Calculated properties

1. Y6As2SbBi3 (space group C2/m), at 1 GPa: PBEsol D(E) averaged from about 0.4 eV below to about 0.4 eV above EF 0.188 states/eV per atom
2. Zn3SeTe2 (space group C222), +1.5% biaxial strain in the (001) plane: HSE06 distance from zinc to the furthest atom in its first coordination sphere 2.700 Å, perpendicular strain ε⊥ along the (001) normal -1.227 %
3. Tb3ZrP4 (space group Cmmm): PET-OMat-S (machine-learned potential) average volume per atom 22 A^3/atom
4. Wadsley–Roth Nb12WO33, +1% equibiaxial strain in (100): HSE06 average volume per atom 14 A^3/atom
5. orthorhombic Nb2Co2GeSi (space group Pmc2_1), under an applied pressure of 4 GPa: PBEsol D(E) averaged from about 0.4 eV below to about 0.4 eV above EF 0.557 states/eV per atom
6. rhombohedral CaMgAg3AuIn2 (space group R3m), ordered, space group R3m, 50% unlike pairs: rMS-RPBEl D(E) averaged from about 0.4 eV below to about 0.4 eV above EF 0.309 states/eV per atom
7. cubic titanium monoxide (space group F-43m): HSE06 calculated bandgap energy 0.0 eV
8. monoclinic GeWSSe3 (space group Pm), keeping the SnWSSe3 lattice: r2SCAN+rVV10 average nearest-neighbour interatomic distance 2.422 Å, average Ge-site bond length (6 nearest neighbors) 2.666 Å